HSE06 gives CaMgS2 (P3m1) a calculated E_g of 3.80 eV. HSE06 gives AcNbO₄ (#9) a calculated E_g of 4.58 eV.